MACE-MPA-0 (machine-learned potential) gives W5Cr in C2/m a shear modulus (Hill average) of 138.8 GPa, a Young's modulus (Hill average) of 367.8 GPa, a Poisson's ratio (Hill average) of 0.325, a longitudinal speed of sound in a polycrystal of 5.527 km/s, a transverse speed of sound in a polycrystal of 2.816 km/s and an elastic Debye temperature of 377.9 K.
mBEEF gives the (101) surface plane of tetragonal Au1 Zr8 in I4/mmm (thickness t = 11.6 Å) a work function of 3.45 eV.